[HSE06-D3(BJ) on r²SCAN+rVV10 geometries] one CO molecule on suspended single-layer hexagonal BN containing an 16-atom vacancy of four rings fused as in pyrene, with 10 edge atoms each passivated by a single H, the relaxed defect's two sides differ, and one is called the upper, at the transition state for passing through: theoretical E_gap(Γ) for a sheet supercell of 122 atoms = 4.81 eV